When a Cl atom (in BCl2; bonded to B; one of 2 alike) of reacted BCl3 (split into BCl2 (on O) and Cl (on Si)) on F-terminated amorphous SiO$_{2}$ (4.1 F nm⁻²) (areal coverage of 0.69 per square nanometer) is calculated with r²SCAN+rVV10 (remark: one small patch, and a learned potential made the glass; the surface is metastable, as it has a lower form; other products may be lower), the internuclear distance of the chlorine-boron bond is 1.74 Å and the Δz above the uppermost heavy atom of the adsorbate-free surface is 1.5 Å.